First-principles data

CsAgMoCl6 (No. 149) was studied in r²SCAN+U+rVV10, where its Cl quadrupolar coupling magnitude equals 21.5 MHz and its position of the highest-frequency peak in the chlorine NQR spectrum equals 11.5 MHz.

ScCu2Zn5 (Immm) was studied in r2SCAN, where its Cu quadrupolar coupling magnitude equals 17.4 MHz and its position of the highest-frequency peak in the copper NQR spectrum equals 8.78 MHz.

Fe2CoAl2B2 (No. 65) was studied in r2SCAN, where its B quadrupolar coupling magnitude equals 0.363 MHz and its position of the highest-frequency peak in the boron NQR spectrum equals 0.189 MHz.

MgZn(TeO3)2 (No. 15) was studied in r2SCAN, where its Zn quadrupolar coupling magnitude equals 17.6 MHz, its position of the highest-frequency peak in the zinc NQR spectrum equals 5.17 MHz, its Te-site V_zz equals -44.5 ×10²¹ V/m² and its Te quadrupolar asymmetry parameter η_Q equals 0.08.